{"compound": "ordered Mg0.5Cd0.5S", "space_group": "I4_1/amd, tetragonal", "method": "AM05", "ΔHf [eV per atom]": -0.9}
{"compound": "NbRuRhCu", "space_group": "Pmmm, orthorhombic", "system": "constrained to the NbRuNiCu lattice", "method": "r²SCAN", "electron-phonon resistivity at 300 K [uOhm cm]": 25}
{"compound": "YRhInAl4", "space_group": "P4/mmm, tetragonal", "method": "PBEsol", "wavenumber of the lowest-lying optical phonon at the Brillouin zone centre (negative if imaginary) [cm-1]": 108.5, "phonon-limited basal-plane resistivity at 300 K [uOhm cm]": 9.808, "phonon-induced electrical resistivity in the c direction at 300 K [uOhm cm]": 20.81, "e-ph coupling constant": 0.225, "conduction-electron mean free path at 300 K [nm]": 15.51}
{"compound": "KNO2", "space_group": "C2, monoclinic", "method": "HSE06", "wavenumber of the lowest-lying optical phonon at the Brillouin zone centre (negative if imaginary) [cm-1]": 74.21}
{"compound": "Cd2HgBe2S5", "space_group": "R3m, rhombohedral", "method": "r²SCAN", "ΔHf [eV per atom]": -0.7}
{"compound": "K2CdGeTe4", "space_group": "I-4", "method": "rev-vdW-DF2", "volume [Å³ per atom]": 37}
{"compound": "TaPt6Si4", "space_group": "P-6m2, hexagonal", "method": "HSE06", "volume [Å³ per atom]": 15}
{"compound": "VSnS2Se2", "space_group": "P-3m1, trigonal", "system": "under biaxial strain of -2% in the (0001) plane", "method": "OFR2", "density of states N(E) averaged over approximately EF ± 0.2 eV [states/eV per atom]": 0.278, "spin polarisation of the electronic states near the Fermi level [%]": 85.06, "largest on-site spin moment [μB]": 1.281}
{"compound": "Cu2TiSTe2", "space_group": "C2/m, monoclinic", "method": "PBEsol", "ΔHf [eV per atom]": -0.6}
{"compound": "Cd3Hg2Zn3S8", "space_group": "P3m1, trigonal", "system": "under biaxial strain of -1% in the (0001) plane", "method": "r²SCAN", "volume [Å³ per atom]": 23}
{"compound": "Li2Ga2STe3", "space_group": "C2, monoclinic", "method": "r²SCAN", "static relative permittivity": 9}
{"compound": "ordered HfTe0.75Se0.25", "space_group": "C2, monoclinic", "method": "PET-OMat-S (machine-learned potential)", "B0 [GPa]": 114}
{"compound": "MgHg2Zn5Se8", "space_group": "P3m1, trigonal", "method": "r²SCAN", "volume [Å³ per atom]": 25}
{"compound": "TaNbSi3C5", "space_group": "P3m1, trigonal", "system": "pressurized to 6 GPa", "method": "r²SCAN", "a-axis length [Å]": 3.157, "length of lattice vector c [Å]": 13.44, "volumetric mass density [g/cc]": 5.985, "mean distance to the closest neighbouring atom [Å]": 1.922, "minimum first-shell distance around Ta [Å]": 2.012, "d_max from Ta to its first coordination shell [Å]": 2.130}
{"compound": "K2Mg2Si2O7", "space_group": "P-31m", "system": "at 4.5 GPa", "method": "r²SCAN", "wavenumber of the lowest-lying optical phonon at the Brillouin zone centre (negative if imaginary) [cm-1]": 150.8}
{"compound": "Mg3Y6Cu2Ni", "space_group": "Cmmm, orthorhombic", "system": "under biaxial strain of +1% in the (010) plane", "method": "PET-OMat-S (machine-learned potential)", "volume [Å³ per atom]": 24}